Computed values

r²SCAN+SOC run on Y8AsP3Te4 (R-3m), Lu substituting for Y (next to 1 As, 2 P and 3 Te), 1 in 16 (remark: doubtful: it includes the strain energy of another functional's geometry) finished: substitution energy = 0.4 eV
HSE06 run on Cu3AsS4 (P-43m, #215) (remark: doubtful: the average over energy may be far from the value at the Fermi level itself, and can even change the other way) finished: density of states within about 0.4 eV of the Fermi energy = 0.151 states/eV per atom
vdW-DF2 run on ordered GaSb0.875P0.125 (P3m1, #156) finished: V/N = 32 Å³/atom
r2SCAN run on NiAu2In (P4/mmm, #123), Cu_Au, 1-in-16 replacement finished: substitution energy = 0.1 eV
BEEF-vdW run on Ca2Zn3In (Cm, #8), Ag_In, 1-in-4 replacement (remark: doubtful: it includes the strain energy of another functional's geometry) finished: substitution energy = 0.2 eV
PBEsol run on NiBi2O6 (P42/mnm), (001) surface, 4.9 Å film finished: magnetization M = 0.2 μB per atom
LDA run on (001) BaHfSe3 surface (Cmcm, #63), 13.0 Å thick film finished: ionization potential = 4.8 eV
r2SCAN run on KZrTe2 (R3m, #160) finished: density of states within about 0.2 eV of the Fermi energy = 0.596 states/eV per atom, ⟨vF⟩ = 3.776 10⁵ m/s
HSE06 run on (010) CeRuSn surface (C2/m, #12), 7.1 Å thick film finished: computed bandgap = 0.0 eV
HSE06 run on GaAl3N3Sb (P3m1) finished: density of states within about 0.2 eV of the Fermi energy = 0.107 states/eV per atom
HSE06 run on (110) MnAl surface (Pm-3m, #221), 6.2 Å thick film finished: density of states within about 0.2 eV of the Fermi energy = 0.329 states/eV per atom, DOS spin polarization near EF = -41.21 %, maximum local spin moment = 4.106 μB
HSE03 run on Be4Sn4P6BiSb (P1, #1) finished: computed bandgap = 0.7 eV